{"compound": "CrMnTe2I", "space_group": "Pnma", "method": "r2SCAN+rVV10", "maximum local moment m_max [Bohr magnetons]": 4.45, "magnetisation μ_0M [T]": 0.67, "energy gain of the FM state over the most stable alternative spin configuration [meV per magnetic atom]": 31}
{"compound": "Ca2FeC6N6", "space_group": "P-31m", "method": "r2SCAN+rVV10", "volume [Å³/atom]": 15.4}
{"compound": "CaPb2TeO6", "space_group": "P21/c", "method": "r²SCAN", "calculated band gap E_g [eV]": 3.39}
{"compound": "sodium calcium oxide (Na2CaO2)", "space_group": "Cc", "method": "HSE", "calculated smallest direct gap [eV]": 4.05}
{"compound": "gold gallium chloride (AuGaCl4)", "space_group": "C2/m", "method": "rev-vdW-DF2", "E_f [eV per atom]": -0.88}
{"compound": "ytterbium vanadium oxide (YbVO4)", "space_group": "F-43m", "method": "r²SCAN", "E_f [eV per atom]": -2.82}
{"compound": "L12 Mn3Sb", "method": "GGA-PBE", "net magnetic moment μ [μ_B/atom]": 0.51}
{"compound": "Al2SiO5", "space_group": "P2_1", "method": "r2SCAN0", "net magnetic moment μ [μ_B/atom]": 0.00}
{"compound": "CaSn(BO3)2", "space_group": "R-3", "method": "GGA-PBE", "E_f [eV per atom]": -2.40}
{"compound": "YFe3CoB", "space_group": "P6/mmm", "method": "r²SCAN", "density ρ [g/cm^3]": 6.86, "energy relative to the most stable decomposition products [meV/atom]": 77, "cohesive energy (E_coh) [eV per atom]": 5.01, "DOS at E_F [per eV per atom]": 0.42}
{"compound": "Cu2O2HF", "space_group": "Cc", "method": "r²SCAN", "E_f [eV per atom]": -1.04}
{"compound": "actinium copper arsenide (Ac3Cu3As4)", "space_group": "C2/m", "method": "r2SCAN+rVV10", "volume [Å³/atom]": 24.0}
{"compound": "Lu2KPS2", "space_group": "R-3m", "method": "HSE", "calculated smallest direct gap [eV]": 2.58}
{"compound": "G-La2Si2O7", "space_group": "P21/c", "method": "r²SCAN", "ε_∞ (r2SCAN)": 3.22}
{"compound": "GaSe3S3Cl3", "space_group": "P-1", "method": "r2SCAN+D4", "E_f [eV per atom]": -0.52}
{"compound": "FeVO4·H2O", "space_group": "P-1", "method": "r2SCAN+U", "density ρ [g/cm^3]": 3.28, "energy relative to the most stable decomposition products [meV/atom]": -12, "experimental value": "density 3.28 g/cm³ (schubnelite)"}
{"compound": "potassium vanadium oxide (KV2O4)", "space_group": "Pmmn", "method": "r2SCAN+U", "E_f [eV per atom]": -2.43}
{"compound": "yttrium manganese aluminum oxide (YMn3Al4O12)", "space_group": "Im-3", "method": "r²SCAN", "E_f [eV per atom]": -2.94}
{"compound": "Na9Sm6NbO16", "space_group": "P2", "method": "HSE", "density ρ [g/cm^3]": 5.35, "energy relative to the most stable decomposition products [meV/atom]": 40}
{"compound": "lithium cobalt titanium oxide (Li2CoTiO4)", "space_group": "C2", "method": "r²SCAN", "net magnetic moment μ [μ_B/atom]": 0.00}
{"compound": "barium mercury oxide (BaHgO2)", "space_group": "P6_3/mmc", "method": "r2SCAN+rVV10", "density ρ [g/cm^3]": 6.57, "energy relative to the most stable decomposition products [meV/atom]": -127, "cohesive energy (E_coh) [eV per atom]": 3.96}
{"compound": "B1 ScN", "method": "r²SCAN", "calculated band gap E_g [eV]": 0.33, "experimental value": "band gap 0.9 eV"}
{"compound": "copper gallium telluride (CuGaTe2)", "space_group": "Pna2_1", "method": "r²SCAN", "net magnetic moment μ [μ_B/atom]": 0.00}
{"compound": "niobium sulfide (NbS4)", "space_group": "C2/m", "method": "DD-r2SCANH with spin-orbit coupling", "lowest direct band-to-band transition energy minus band gap in DD-r2SCANH [eV]": 0.02}
{"compound": "CoPS", "space_group": "P213", "method": "r²SCAN", "bulk elastic modulus [GPa]": 159}
{"compound": "Cs2SbCl6", "space_group": "Fm-3m", "method": "GGA-PBE", "density ρ [g/cm^3]": 3.20, "energy relative to the most stable decomposition products [meV/atom]": -16, "cohesive energy (E_coh) [eV per atom]": 2.84, "DOS at E_F [per eV per atom]": 0.65}
{"compound": "ordered Ba0.5Sr0.5MnAs2", "space_group": "Pmn2_1", "method": "r²SCAN", "maximum local moment m_max [Bohr magnetons]": 3.93, "magnetisation μ_0M [T]": 0.00, "absolute value of the spin polarization at E_F [%]": 0.0, "energy gain of the FM state over the most stable alternative spin configuration [meV per magnetic atom]": -466}
{"compound": "chromium chloride (CrCl3)", "space_group": "R-3c", "method": "r²SCAN", "density ρ [g/cm^3]": 3.19, "energy relative to the most stable decomposition products [meV/atom]": 133, "cohesive energy (E_coh) [eV per atom]": 3.24, "experimental value": "CrCl3 (hexagonal): density 2.87 g/cm³ (298 K); CrCl3 (phase not stated): cohesive energy 3.19 eV per atom (heats of formation)"}
{"compound": "intermetallic Gd2OsIn8", "space_group": "P4/mmm", "method": "r²SCAN", "rigidity modulus [GPa]": 38.6, "E-modulus [GPa]": 98}
{"compound": "CaGe2Cl4", "space_group": "P-3m1", "method": "r2SCAN+rVV10", "net magnetic moment μ [μ_B/atom]": 0.00}
{"compound": "Cs3CoO5", "space_group": "P-1", "method": "r2SCAN+U", "maximum local moment m_max [Bohr magnetons]": 2.84, "magnetisation μ_0M [T]": 0.00, "energy gain of the FM state over the most stable alternative spin configuration [meV per magnetic atom]": -153.1}
{"compound": "FePb3As8O24", "space_group": "P2/m", "method": "r2SCAN+U", "remark": "the magnetic order is undecided", "maximum local moment m_max [Bohr magnetons]": 3.64, "magnetisation μ_0M [T]": 0.11, "energy gain of the FM state over the most stable alternative spin configuration [meV per magnetic atom]": 0.0}